crystal, symmetry, case, functional, result
tetragonal La₂AgInSb₄, P4̄m2, under 6 GPa pressure, DFT (PBEsol), cell volume per atom 24.8 A^3/atom
trigonal Sc₂GaN₃, P3̄m1, "ε_biax = +2.4% in the (0001) plane, all other strains zero", LAK, electron band mass 0.47 m₀